Computed values

Calculations on model 2 of the a-SiO2/a-InGaZnO4 interface with a nearby oxygen vacancy (within a-SiO2, 4.4 Å beyond interface 2, first shell of 2 Si) with HISS (remark: one site in one model; shallow levels aren't counted) yield a stable charge state q at E_F = E_V (amorphous InGaZnO4) of 2 e and a thermodynamically stable charge state for E_F at the a-InGaZnO4 CBM of 0.00 e.
Calculations on O vacancy with added S near the amorphous Al2O3/amorphous InGaZnO4 interface (at a depth of 0.6 Å in amorphous Al2O3 from interface 1) with r2SCAN meta-GGA (remark: one site in one model; shallow levels aren't counted; includes a wider rearrangement of the stack; its depth differs with its charge) yield a stable charge state q at E_F = E_V (amorphous InGaZnO4) of 4 e and a thermodynamically stable charge state for E_F at the a-InGaZnO4 CBM of 0.00 e.